| crystal | case | method | distance of the gallium atom from its nominal lattice position [Å] |
|---|---|---|---|
| c-In₂O₃ | Ga-for-In substitution, In position of site symmetry S₆, charge state 0 | DFT (r2SCAN) | 0.00 |
| ZB AsIn | Ga-for-In substitution, electrically neutral | DFT (r2SCAN) | 0.00 |